Simulation summary

orthorhombic NdFeRu (space group #74), neutral Fe vacancy defect (v_Fe)
functional: r2SCAN+rVV10
remark: 4f moments left out
net magnetic moment of the vacancy supercell relative to the pristine supercell: -2.73 Bohr magnetons

TiTa3O6 (space group R-3), (10-11) surface
functional: r2SCAN+rVV10
valence band maximum below the vacuum level: 4.4 eV

orthorhombic Sc6SiS4 (space group #63), neutral S vacancy defect (v_S), S-rich
functional: DFT-r2SCAN
formation energy: 4.4 eV

aragonite-type LaBO3
functional: DFT-r2SCAN
ΔHf: -3.3 eV atom⁻¹

Y5Hg3 (space group P63/mcm)
functional: r2SCAN+rVV10
volumetric mass density: 7.97 g/cm^3
energy above the convex hull of competing phases: 69 meV atom⁻¹
cohesive energy per atom: 3.44 eV atom⁻¹
DOS at EF: 1.08 per eV per atom

Be2Si2As3P (space group C2)
functional: DFT-r2SCAN
ΔHf: -0.3 eV atom⁻¹

orthorhombic Ni2RhB (space group #63)
functional: DFT-r2SCAN
ΔHf: -0.2 eV atom⁻¹

tetragonal Rh2TaGa (space group #139)
functional: DFT-r2SCAN
spin polarization of the current (negative for minority spin): 0.00 %
smallest unscreened plasma frequency for any polarisation direction: 1.87 eV
largest principal plasma frequency: 4.47 eV
bulk resistivity times mean free path, ρ0λ: 28.2 10⁻¹⁶ Ω m²
(ρλ)_min (best transport axis): 14.8 10⁻¹⁶ Ω m²
resistivity × electron MFP, worst axis: 51.3 10⁻¹⁶ Ω m²

monoclinic Ba7ZrTa8O16N8 (space group #6)
functional: DFT-HSE06
calculated band gap Eg: 0.0 eV

Cu2ZnSiTeSe3 (space group Cm), (001) surface
functional: DFT-r2SCAN
remark: may be polar
surface energy: 0.9 J/m^2

triclinic VCd16Sn15As24P8 (space group #1)
functional: r2SCAN+rVV10
remark: the magnetic order is undecided
maximum magnetic moment on an individual atom: 1.11 Bohr magnetons
magnetic polarization J: 0.01 T
E(lowest non-FM order) − E(FM): 0.0 meV per magnetic atom

orthorhombic La4Au3Ge (space group #25)
functional: DFT-r2SCAN
remark: the magnetic order is undecided
maximum magnetic moment on an individual atom: 0.05 Bohr magnetons
magnetic polarization J: 0.02 T
Fermi-level spin polarization magnitude: 2 %
E(lowest non-FM order) − E(FM): 1 meV per magnetic atom

hexagonal LaAl2 (space group #191), (10-11) slab
functional: DFT-r2SCAN
electron work function: 3.7 eV

orthorhombic SrCaSi (space group #62)
functional: DFT-r2SCAN
volumetric mass density: 2.85 g/cm^3
energy above the convex hull of competing phases: -19 meV atom⁻¹
cohesive energy per atom: 3.40 eV atom⁻¹

SrMg2As2 (space group P-3m1)
functional: r2SCAN+rVV10
elongation of the crystal's equilibrium form: 1.08
equilibrium morphology flatness: 1
proportion of the equilibrium particle surface occupied by the dominant facet type: 89 %
average surface energy of the equilibrium crystal shape: 0.69 J/m^2
E_f of a 5 nm nanoparticle: -1.008 eV atom⁻¹
degree of sphericity of the equilibrium crystal habit: 0.837

tetragonal NaCuTe2 (space group #129), (001) slab
functional: DFT-r2SCAN
surface energy: 0.2 J/m^2

hexagonal LaPd2Ga3 (space group #191)
functional: DFT-r2SCAN
volumetric mass density: 8.46 g/cm^3
energy above the convex hull of competing phases: 20 meV atom⁻¹
cohesive energy per atom: 4.24 eV atom⁻¹
DOS at EF: 0.38 per eV per atom

hexagonal PrAgGe (space group #186), (10-12) slab
functional: DFT-r2SCAN
surface energy: 1.1 J/m^2

orthorhombic Ba2YInTe5 (space group #36)
functional: r2SCAN+rVV10
remark: no self-trapped carrier was found
self-trapping energy EST of a hole: 0.00 eV

tetragonal Sc4HfN4 (space group #87)
functional: r2SCAN+rVV10
volumetric mass density: 6.01 g/cm^3
energy above the convex hull of competing phases: 59 meV atom⁻¹
cohesive energy per atom: 6.71 eV atom⁻¹
DOS at EF: 0.26 per eV per atom

SrTi2As2O (space group P4/mmm)
functional: DFT-r2SCAN
volume: 19 Å³ per atom

orthorhombic Al5As3S3 (space group #25)
functional: DFT-HSE06
net spin moment: 0.0 μB per atom

tetragonal Hf3Tc2Au (space group #123)
functional: DFT-r2SCAN
shear modulus: 72 GPa
modulus of elasticity: 190 GPa

Ti5NbC6 (space group C2/m)
functional: DFT-r2SCAN
bulk modulus K: 272 GPa